DFT results

| formula | symmetry | functional | result |
|---|---|---|---|
| RbBi$_{2}$(SeO$_{3}$)F$_{5}$ | P2$_{1}$/c | r2SCAN shifted to the HSE06 gap+SOC | principal refractive index at 589 nm (23° from a) 1.89; index of refraction along b at a wavelength of 589 nm 1.97; n (λ = 589 nm, E at 25° to c) 1.98 |
| C$_{5}$H$_{5}$Cl$_{2}$N$_{3}$ | Iba2 | r2SCAN+rVV10 shifted to the HSE06 gap | real part of the refractive index for E ∥ a at 589 nm 1.96; index of refraction along b at a wavelength of 589 nm 1.92; refractive index along the c axis at 589 nm 1.94 |
| K$_{2}$Cd(SeO$_{3}$)$_{2}$ | R$\bar{3}$m | r2SCAN shifted to the HSE06 gap | n$_{o}$(589 nm) 1.85; refractive index along the c axis at 589 nm 1.70 |
| In$_{2}$NpBr$_{4}$F$_{2}$ | C2/m | r2SCAN+rVV10 shifted to the HSE06 gap | n (λ = 589 nm, E at 48° to c) 2.05; index of refraction along b at a wavelength of 589 nm 2.27; principal refractive index at 589 nm (37° from a) 2.37 |